Calculated properties

According to PET-OMat-S (machine-learned potential), FeCo in Pm$\bar{3}$m, cubic has an alloy formation energy referenced to the Im$\bar{3}$m phases of iron and cobalt of -110.0 meV atom⁻¹.